Computed values

Formula; Space group; System; Functional; Remark; Result
1T-HfS2; P-3m1; nanosheet, 1 monolayer; LDA; -; theoretical minimum vertical band gap 1.839 eV
Hf2TiCN2; P3m1; (11-20) surface, 4.7-Å-thick slab; SevenNet-0 (machine-learned potential); -; E_surf 2.70 J m⁻²
ordered Hf0.5Zr0.5O2; C2/m; (1 0 0) surface, 17.7-Å-thick slab; PBEsol; doubtful: it includes the strain energy of another functional's geometry; E_surf 1.06 J m⁻²
Sc2InAl3N6; Amm2; neutral Va_N defect (site 2 of 6), calculated in a cell of 24 atoms; PBE; -; "average nearest-neighbor outward relaxation at the defect site 0.004 Å; maximum host-atom displacement Δr_max 0.549 Å"